We ran DFT (r2SCAN) on V9Cu (Cmmm, no. 65) and found that its stiffness coefficient c44 is 51.7 GPa, its stiffness coefficient c55 is 52.9 GPa and its stiffness coefficient c66 is 1.4 GPa.
When KBeScF6 (P21/m, no. 11) is calculated with DFT (r2SCAN), the modulus of the beryllium nuclear quadrupole coupling e²Qq/h is 0.178 MHz, the highest nuclear quadrupole resonance frequency of beryllium is 0.097 MHz, the EFG tensor eigenvalue V_zz for Sc is -2.26 ×10²¹ V/m², the η_Q(Sc) is 0.95, the modulus of the scandium nuclear quadrupole coupling e²Qq/h is 12.0 MHz and the highest nuclear quadrupole resonance frequency of scandium is 2.33 MHz.
We ran DFT (r2SCAN) on Y2AgGa (Amm2, no. 38) and found that its mean atoms-in-molecules (AIM) basin volume for Y is 17.9 Å^3, its mean atoms-in-molecules (AIM) basin volume for Ag is 30.8 Å^3 and its mean atoms-in-molecules (AIM) basin volume for Ga is 30.2 Å^3.
When L12 PdCu3 (Pm-3m) is calculated with DFT (r2SCAN), the unscreened Drude plasma frequency ħω_p is 7.17 eV, the localized surface plasmon resonance quality factor −ε_1/ε_2 at 633 nm is 0.67, the solar absorptance of an opaque sample is 32 %, the T_vis of a 10 nm film is 29 % and the mean interband ε″ (800–2500 nm) is 15.
We ran DFT (r2SCAN) on LaNiCu (P-6m2, no. 187) and found that its L* is 81, its a* coordinate in CIELAB color space is 0.00, its CIELAB b* is 1 and its C*_ab is 1.
We ran DFT (r2SCAN) on LiCePu2S4 (P2/m, no. 10) and found that its plasma frequency is 0.76 eV, its Fermi-surface rms average of v_F is 1.05 ×10⁵ m/s, its figure of merit ρ_0λ is 107 ×10⁻¹⁶ Ω m², its minimum plasma frequency is 0.44 eV, its largest principal plasma frequency is 1.00 eV and its best-axis ρλ is 64.9 ×10⁻¹⁶ Ω m².
We ran r2SCAN+rVV10 on Tl2HgI2Br2 (Ama2, no. 40) and found that its average volume per atom is 36 A^3/atom.
When NbMn2 (Fd-3m, no. 227) is calculated with DFT (r2SCAN) (remark: metallic, and in good metals electrons carry most of the heat), the bulk-to-shear modulus ratio is 1.34, the longitudinal sound velocity is 5.19 km s⁻¹, the transverse acoustic velocity is 3.18 km s⁻¹, the Debye sound velocity v_D is 3.51 km s⁻¹, the Debye temperature θ_D is 427 K and the glass limit of κ_lat is 1.1 W/m-K.